formula; case; theory; remark; result
otherwise adsorbate-free In0.25Ga0.75N(10-10) surface; "reaction Mg(C5H5)2(g) + NH2* → NH(MgC5H5)* + C5H6(g) (exchange with a surface group; the two bonds swap partners) at a surface Ga atom, a neighbouring N bears H, 1.39 nm² cell"; HSE06-D3(BJ)//r²SCAN+rVV10; "not checked against measurements; a higher saddle may lie on the way; a lower path may exist; crowded by its periodic images; one random arrangement of the alloy; the saddle covers only a later part of the step"; "activation energy from the start of the reaction path 1.85 eV; ΔE_TS with reactants at infinite separation as reference -1.15 eV; activation energy of the reverse reaction starting from the adsorbed products 0.51 eV"
HfF4(100); ligand transfer F* + AlCl(CH3)2 → Cl* + AlF(CH3)2, which hands Cl to a top Hf atom (originally bonded to 6 F), 1.52 nm² cell; RPBE//r²SCAN+rVV10; "r2SCAN+rVV10 missed its lab check on barriers; a higher saddle may lie on the way; a lower path may exist"; "activation barrier relative to the adsorbed state 0.16 eV; saddle-point energy relative to the separated reactants -0.14 eV; E_a,rev (from the adsorbed products) 0.17 eV; overall barrier including desorption (largest rise from any state to a later one) 0.46 eV"
Cl-covered Si(001)-2×1 with rebonded SB steps; "reaction Ge2H6(g) + Cl* → GeH3* + GeH3Cl(g) (exchange with a surface group; the two bonds swap partners) at a surface Si atom that is rebonded to a step, 4.73 nm² cell"; RPBE//r²SCAN+rVV10; not checked against measurements; "activation barrier relative to the adsorbed state 2.68 eV; ΔE_TS with reactants at infinite separation as reference 2.97 eV; overall energy barrier including desorption (largest rise from any state to a later one) 2.97 eV"
Si0.5Ge0.5(100)-(2×1), with one H on each dimer atom; etch step (*Ge)2(*SiH)GeF + HF(g) → (*Ge)(*SiH)GeF2 + *GeH (HF breaking the Ge-Ge back bond), 1.22 nm² cell; RPBE//r²SCAN+rVV10; "r2SCAN+rVV10 missed its lab check on barriers; one random arrangement of the alloy"; "activation barrier relative to the adsorbed state 1.68 eV; saddle-point energy relative to the separated reactants 1.49 eV; E_a,rev 1.14 eV"
SiOCH, modeled as methylated amorphous SiO2 with 2.8 Si-CH3 and 1.4 OH per nm²; reaction OH* + EtOH → OEt* + H2O (EtOH = ethanol), 1.45 nm² cell; optB88-vdW//r²SCAN+rVV10; "r2SCAN+rVV10 missed its lab check on barriers; one patch of a glass that a learned potential made; the slab may have a lower form"; "activation energy from the adsorbed state 1.27 eV; ΔE‡ relative to the separated reactants 0.41 eV"
otherwise pristine Si(001)-2×1 surface except for one C atom located just underneath the site; "reaction PH2* → PH* + H* (decomposition of an adsorbed fragment; the group's H moves to a surface Si atom that is three or more bonds from its site, and its P atom bonds to a surface Si atom that is two bonds from its site) at the two atoms of one dimer (Si-PH2 and Si-H), 2.36 nm² cell"; r²SCAN+rVV10; this method missed its lab check on barriers; "activation barrier from an intermediate 0.81 eV; reverse reaction barrier 2.07 eV"
otherwise H-passivated Ge(001)-2×1 surface; "reaction Cl* + H* → HCl(g) (recombinative desorption; both atoms leave one Ge atom) with both atoms from the first of two neighbouring top atoms that aren't dimerised (GeH-Cl and GeH-H), 2.56 nm² cell"; ωB97M-V//r²SCAN+rVV10; r2SCAN+rVV10 missed its lab check on barriers; "activation energy 2.22 eV; activation energy of the reverse reaction starting from the adsorbed products 0.74 eV"
H-passivated Ge(001)-(2×1); reaction SiCl2(g) + H* → SiHCl2* (insertion in a surface bond) at a surface Sn atom next to Ge, 2.56 nm² cell; rev-vdW-DF2//r²SCAN+rVV10; not checked against measurements; "activation barrier relative to the adsorbed state 0.54 eV; ΔE_TS with reactants at infinite separation as reference -0.18 eV; reverse reaction barrier 1.72 eV"
vitreous Zn2SiO4; reaction Si-O + H2O → Si-OH + H-O of one molecule with one Si-O bond, mean over 3 typical bonds; PBE0-D3(BJ) on r²SCAN+rVV10 geometries; "barely checked against measurements; a learned potential made the glass; probably about 0.2 eV too low, to judge by coupled cluster on molecules; the search is unsure in glasses with a metal; at some sites the attacked bond doesn't fully break; includes the molecule's move from another atom, where it may react more easily"; E_a (from the molecule's lowest state next to the bond) 1.42 eV
clean TiN(100); reaction SiH(NMe2)3 → SiH(NMe2)2* + NMe2* (dissociative adsorption), 1.16 nm² cell; RPBE//r²SCAN+rVV10; "r2SCAN+rVV10 missed its lab check on barriers; its electronic state is in doubt"; "activation barrier relative to the adsorbed state 0.17 eV; ΔE_TS with reactants at infinite separation as reference 1.50 eV; reverse reaction barrier 0.07 eV; E_a,overall (largest energy increase from any state to a later one) 1.50 eV"
clean (110) facet of Mo; "reaction Al(iBu)3 → C12H26Al* + H* (by C-H scission; Al(iBu)3 = triisobutylaluminium), 1.54 nm² cell"; RPBE//r²SCAN+rVV10; "r2SCAN+rVV10 missed its lab check on barriers; a lower path may exist"; "activation energy from the adsorbed state 0.57 eV; ΔE‡ relative to the separated reactants 0.51 eV"
amorphous Si3N4, surface groups: 4.3 NH2/nm² + 4.3 NH/nm²; reaction N-H* + SiH3(nBu) → N-SiH2(nBu)* + H2 (SiH3(nBu) = butylsilane), 1.16 nm² cell; HSE06-D3(BJ)//r²SCAN+rVV10; "r2SCAN+rVV10 missed its lab check on barriers; its edge-sharing tetrahedra may be unusually reactive; one patch of a glass that a learned potential made; the slab has a lower form"; "activation energy from the adsorbed state 1.55 eV; ΔE‡ relative to the separated reactants 0.74 eV"
clean Si(001)-2x1 with its in-plane lattice constant changed by +1.5%; reaction As (adatom) + Si (top layer) → As (top layer) + Si (adatom) (an adatom's exchange into the top layer), 2.44 nm² cell; HSE06-D3(BJ)//r²SCAN+rVV10; "not checked against measurements; a bare dimer is flat rather than buckled in some state; a structure isn't fully relaxed; on this stretched face a flat dimer may be lower; the path was followed in a higher electronic state"; "activation energy 1.17 eV; reverse reaction barrier measured from an intermediate 1.45 eV"
amorphous Si2N2O substrate exposing 1.7 NH2, 3.4 OH and 3.4 NH sites per square nanometer; reaction N-H* + BCl3 → N-BCl2* + HCl, 1.18 nm² cell; HSE06-D3(BJ)//r²SCAN+rVV10; "r2SCAN+rVV10 missed its lab check on barriers; includes a surface proton's move; its edge-sharing tetrahedra may be unusually reactive; one patch of a glass that a learned potential made; the slab has a lower form"; activation energy from the adsorbed state 0.77 eV
a-Al2O3 (7.2 OH/nm²); "reaction C3H9Si* + H2 → C3H10Si + H* at a full inhibitor layer of chlorotrimethylsilane (bound by SiMe3Cl + H* → SiC3H9* + HCl; 2.7 per nm²), 1.11 nm² cell"; optB88-vdW//r²SCAN+rVV10; "r2SCAN+rVV10 missed its lab check on layers' densities and losses; one patch of a glass that a learned potential made; the slab has a lower form"; "activation energy from the adsorbed state 2.37 eV; ΔE‡ relative to the separated reactants 2.26 eV; ΔE_r for forming the adsorbed products from the non-interacting reactants 1.04 eV; energy of the separated products relative to the separated reactants 1.53 eV; desorption energy E_des of the gas-phase product 0.49 eV"
Ru(0001) with 4.0×10¹⁴ cm⁻² Cl adsorbed on the terrace; etch step *RuCl2 + *Cl → RuCl3(g) (the Ru is an adatom, and takes Cl from the terrace), 1.01 nm² cell; rev-vdW-DF2//r²SCAN+rVV10; "not checked against measurements; a structure isn't fully relaxed; its electronic state is in doubt; other bonds change too"; "activation energy 0.82 eV; E_a,rev (from the adsorbed products) 0.42 eV"
clean (110) facet of W; "reaction PhCOOH → C7H5O2* + H* (by O-H scission; PhCOOH = benzoic acid), 1.13 nm² cell"; RPBE//r²SCAN+rVV10; r2SCAN+rVV10 missed its lab check on barriers; "activation energy from the adsorbed state 0.39 eV; ΔE‡ relative to the separated reactants -1.09 eV"
amorphous SiOₓ with x = 1.75 (modelled as Si40O70); reaction Si-O + HF → Si-F + H-O of one molecule with one Si-O bond, at the bond with the lowest transition state found; r²SCAN+rVV10; "barely checked against measurements; the glass is a bond-switching model; probably about 0.2 eV too low, to judge by coupled cluster on molecules"; E_a (from the molecule's lowest state next to the bond) 0.69 eV
CaF2(111); ligand transfer F* + Si(CH3)4 → CH3* + SiF(CH3)3, which hands CH3 to a top Ca atom (originally bonded to 7 F), 1.52 nm² cell; ωB97M-V//r²SCAN+rVV10; "r2SCAN+rVV10 missed its lab check on barriers; a lower path may exist"; "activation barrier relative to the adsorbed state 2.56 eV; saddle-point energy relative to the separated reactants 2.23 eV; E_a,rev (from the adsorbed products) 1.22 eV; overall barrier including desorption (largest rise from any state to a later one) 2.56 eV"
Cu2O(100) with 5.6 bridging OH per nm² (a model of copper's native oxide); reaction OH* + Hacac → acac* + H2O (Hacac = acetylacetone (enol)), 1.43 nm² cell; rev-vdW-DF2//r²SCAN+rVV10; r2SCAN+rVV10 missed its lab check on barriers; "activation energy from the adsorbed state 0.83 eV; ΔE‡ relative to the separated reactants 0.08 eV"
OH/H-terminated GaN(10-10) (one OH per surface Ga, one H per surface N); etch step *Ga + *OH + HCl(g) + H2O(g) → *Ga-Cl + H2O(g) + H2O(g) (HCl turning OH into H2O, with H2O as the proton's relay), 0.99 nm² cell; r²SCAN+rVV10; not checked against measurements; "activation barrier (from an intermediate) 0.29 eV; saddle-point energy relative to the separated-reactant asymptote -1.07 eV; reverse barrier height measured from the adsorbed product state 0.45 eV; overall energy barrier (largest increase from any state to a subsequent one, including desorption) 0.95 eV"
H-covered AlN(0001)-2×2 with N adatoms; "reaction In(CH3)3(g) + H* → In(CH3)2* + CH4(g) (exchange with a surface group; the molecule's C atom bonds to the surface group's H atom, and the rest of the molecule stays on the surface) at a surface N adatom, 1.00 nm² cell"; r²SCAN+rVV10; "not checked against measurements; a higher saddle may lie on the way"; "activation barrier relative to the adsorbed state 1.42 eV; ΔE_TS with reactants at infinite separation as reference 0.35 eV; activation energy of the reverse reaction starting from the adsorbed products 1.46 eV"
a-HfO2 (6.7 OH/nm²); reaction O-H* + Ru(PhEt)(Et-chd) → O-Ru(PhEt)(Et-chd·H)* (Ru(PhEt)(Et-chd) = (1-ethyl-1,4-cyclohexadiene)(ethylbenzene)ruthenium), 1.19 nm² cell; HSE06-D3(BJ)//r²SCAN+rVV10; "r2SCAN+rVV10 missed its lab check on barriers; a lower path may exist; a structure isn't fully relaxed; crowded by its periodic images; one patch of a glass that a learned potential made"; "activation energy from the adsorbed state 1.54 eV; ΔE‡ relative to the separated reactants -0.10 eV"
pristine tetragonal SrTiO3(001) with TiO2 termination; "etch step *Ti + *OH + HBr(g) → *Ti-Br + H2O(g) (HBr turning OH into H2O, with its Br going to Ti; once the site has reacted with 1 HBr), 1.21 nm² cell"; ωB97M-V//r²SCAN+rVV10; "not checked against measurements; a barrierless path may exist; the reference surface relaxed to a lower form"; "activation barrier relative to the adsorbed state 0.16 eV; saddle-point energy relative to the separated reactants -0.42 eV; E_a,rev (from the adsorbed products) 0.57 eV; overall barrier including desorption (largest rise from any state to a later one) 0.78 eV"